DFT results

reaction Rh(MeCp)(chd)* + O* → Rh(MeCp)* + cyclo[CH(O)CHCH2CH2CHCH]* on Rh(211), chd: 1,3-cyclohexadiene
functional: rev-vdW-DF2
remark: the barrier may be too low, as DFT didn't follow the whole path; DFT didn't follow the whole path
Rh-C separation at the saddle point for the dissociating bond: 3.15 angstrom
r(C···O) of the newly forming bond in the transition structure: 1.70 angstrom
magnitude of the imaginary vibrational wavenumber at the saddle point, slab kept rigid: 548 cm⁻¹
Bader charge on the adsorbate in the transition state (net): -0.60 e
ΔE_ZPE‡ for the forward reaction: -0.12 eV

reaction RhCp(CO)* → Rh(Cp)* + CO* on Si-terminated MnP-type RhSi(011) (axes b < a < c)
functional: rev-vdW-DF2
Rh-C separation at the saddle point for the dissociating bond: 2.44 angstrom
magnitude of the imaginary vibrational wavenumber at the saddle point, slab kept rigid: 81 cm⁻¹
Bader charge on the adsorbate in the transition state (net): -0.29 e
ΔE_ZPE‡ for the forward reaction: -0.01 eV

elementary step Rh(CH₂CHCH₂)₃* + H* → Rh(CH₂CHCH₂)₂* + CH₃CHCH₂* on Al/Rh-terminated RhAl(110)
functional: rev-vdW-DF2
remark: the saddle is only one stage's, and another may be higher; DFT didn't follow the whole path
Rh-C separation at the saddle point for the dissociating bond: 2.17 angstrom
r(C···H) of the newly forming bond in the transition structure: 1.59 angstrom
magnitude of the imaginary vibrational wavenumber at the saddle point, slab kept rigid: 595 cm⁻¹
Bader charge on the adsorbate in the transition state (net): 0.16 e
ΔE_ZPE‡ for the forward reaction: 0.00 eV